DFT results

CH4 adsorbed on α-cristobalite SiO2(101) with 4.9 NH2 per nm², coverage 0.61 per nm², intact by r2SCAN+rVV10 (remark: the surface is metastable, as it has a lower form) → deformation energy of the surface 0.00 eV, deformation energy of the adsorbate 0.00 eV, interaction energy of the deformed adsorbate and surface -0.21 eV, nonlocal dispersion term of the adsorption energy -0.12 eV, zero-point energy change on adsorption 0.03 eV, highest harmonic wavenumber of the adsorbate 3157 cm-1
O2 adsorbed on bare Ge(111), with adatoms and rest atoms (2×2), coverage 0.60 per nm², intact by r2SCAN+rVV10 (remark: at best metastable, as a reacted form is lower in r2SCAN+rVV10; a bond of the surface opens) → deformation energy of the surface 1.74 eV, deformation energy of the adsorbate 1.46 eV, interaction energy of the deformed adsorbate and surface -4.00 eV, nonlocal dispersion term of the adsorption energy -0.13 eV, zero-point energy change on adsorption 0.04 eV, highest harmonic wavenumber of the adsorbate 770 cm-1